Calculated properties

silica(001) (I-42d)/tetragonal InGaSb2(100) [zincblende (110)] interface / r2SCAN+rVV10 with HSE06 band edges / ΔEv (film relative to the substrate): -4.51 eV / ΔEc (film relative to the substrate): 3.20 eV